1. interstitial H near the interfaces of the Si(110)/SiO2/HfO2 stack, 1.8 Å into the amorphous SiO2 from interface 1, the upper (110) face of Si against SiO2, bonded to 1 O at charge +1, bonded to 1 Hf + 1 Si at charge -1: DFT-HSE06 (remark: one site in one model; a metastable level; the H stays a proton, with its electrons on the stack's own atoms; its depth differs with its charge; this method missed its lab check; includes rebonding) vertical CTL (0 → -1) referenced to the Si VBM 1.46 eV, energy gained by relaxing the defect in charge state -1 from the geometry of charge state 0 1.37 eV, ΔQ between the relaxed geometries of charge states 0 and -1 9.0 amu^½ Å